First-principles data

When orthorhombic VFeLiO$_4$ (#63) is calculated with r2SCAN+U, the calculated band gap is 2.0 eV.

When cubic Al$_4$CuIr$_3$ (#229) is calculated with r2SCAN, the calculated band gap is 0.0 eV.

We ran r2SCAN+rVV10 on Mg3Se2S (Immm) and found that its calculated band gap is 2.7 eV.

When orthorhombic SnIrAs (#31) is calculated with HSE06, the calculated band gap is 0.2 eV.

We ran HSEsol on Mg5Cd24SnSe30 (P1) and found that its calculated band gap is 0.9 eV.

We ran HSE06 on monoclinic HfBaGe$_2$O$_7$ (#14) and found that its calculated band gap is 5.7 eV.

We ran HSE06 on trigonal WTiCS$_2$ (#156) and found that its calculated band gap is 0.6 eV.

We ran HSE06 on tetragonal strontium sulphate (#88) and found that its calculated band gap is 8.0 eV.

We ran HSE06 on Ga23Si2As12P11 (P3m1) and found that its calculated band gap is 0.8 eV.

We ran G0W0 with spin-orbit coupling on triclinic Zr$_3$TeO$_8$ (#1) and found that its calculated band gap is 4.3 eV.

When monoclinic Ba$_4$O$_7$ (#12) is calculated with DD-RSH-CAM with spin-orbit coupling, the calculated band gap is 5.8 eV.

When tetragonal CuErO$_2$ (#141) is calculated with HSE06 (remark: 4f levels left out), the calculated band gap is 1.3 eV.

When CdZn2F6 (P42/mnm) is calculated with HSE06, the calculated band gap is 5.6 eV.

We ran HSE06 on triclinic MgCs$_4$S$_3$ (#2) and found that its calculated band gap is 2.8 eV.

We ran r2SCAN+rVV10 on Cs2AgYBr6 (I4/m) and found that its calculated band gap is 3.8 eV.

We ran G0W0 with spin-orbit coupling on tetragonal BeHgTe2 (#84) and found that its calculated band gap is 2.4 eV.